Simulation summary

Pd2CuZn [C2/m] by r2SCAN meta-GGA => volume 13.8 Å³ per atom
lanthanum indate [P6_3/mmc], pressure: 16 GPa by PBEsol0 => calculated band gap 4.60 eV
NbNi2Cu [P4/mmm], lattice parameters set to NbIr2Cu values by HISS => magnetic moment 0.73 μB per atom
La3ScO [Pm-3m] by r2SCAN meta-GGA => bulk modulus 58 GPa
Zn2AsBr [I-42d] by r2SCAN+rVV10 => electron effective mass 0.14 electron masses
Hf3TiSe5Te3 [P3m1], at 4 GPa by HSE06 hybrid DFT => calculated band gap 0.00 eV
AlLa2Y [P4/mmm], lattice parameters set to MgLa2Y values by HSEsol => density of states within about 0.2 eV of the Fermi level 1.290 states/eV per atom, mean Fermi velocity 3.150 10⁵ m/s
Ir2CuAl [P4mm] by HISS => volume 13.0 Å³ per atom
NaAgCdSiS2Se2 [P1] by HISS => calculated smallest direct gap 2.934 eV
Co3Ni2 [C2/m] by PET-OMat-S (machine-learned potential) => lowest optical phonon at the zone centre (negative if imaginary) 191.9 cm⁻¹
Cd3Zn3S2Se4 [P3m1], ε_[1-100] = -1.6%, uniaxial by PET-OMat-S (machine-learned potential) (remark: without LO-TO splitting) => highest zone-center phonon 300 cm⁻¹
Ag3NiCu2Sn2 [Amm2] by SevenNet-0 (machine-learned potential) => lowest optical phonon at the zone centre (negative if imaginary) 14.17 cm⁻¹
Cs2AuCl [Cmcm] by DFT-LDA => formation energy -1.29 eV per atom
HfPtNiCu [Pmmm] by DFT-LDA => formation energy -0.54 eV per atom
Sn3SeS5 [P3m1], (0001) in-plane biaxial strain of +1.5% by r2SCAN+D3(BJ) => strain normal to the (0001) plane -1.234 %
Mg5Ag3 [Cmmm] by DFT (PBEsol) => bulk modulus 61 GPa
CaIrGe3 [I4mm] by PET-OMat-S (machine-learned potential) => elastic constant C44 24.48 GPa, Poisson's ratio (Hill average) 0.383, longitudinal speed of sound in a polycrystal 3.954 km/s, transverse speed of sound in a polycrystal 1.724 km/s, elastic Debye temperature 213.3 K
MgYZn2Ga [I-4m2] by DFT (PBEsol) => volume 18.8 Å³ per atom
ScHf5 [P-62m] by TM => volume 22.1 Å³ per atom
dizirconium silicide [I4/mcm], (001) in-plane biaxial strain of -1.6% by DFT (PBEsol) => calculated band gap 0.00 eV; vs experiment: unstrained Zr2Si (tetragonal, I4/mcm): band gap 0 eV (metallic, no gap)
Ca3Nb2O8 [C2/m] by MACE-MPA-0 (machine-learned potential) (remark: without LO-TO splitting) => highest zone-center phonon 778 cm⁻¹
AcAgOSe [P4/nmm], (110) in-plane biaxial strain of +1.5% by r2SCAN meta-GGA => volume 21.8 Å³ per atom
vanadium disilicide [Fddd], -1.5% biaxial strain parallel to (100), zero out-of-plane strain by HSE06 hybrid DFT => density of states within about 0.2 eV of the Fermi level 0.265 states/eV per atom, energy relative to the unstrained cell 8.972 meV/atom, mean in-plane stress, positive in tension -8.008 GPa
Sr2HfS4 [I4/mmm] by DFT (PBEsol) => lowest optical phonon at the zone centre (negative if imaginary) -68.25 cm⁻¹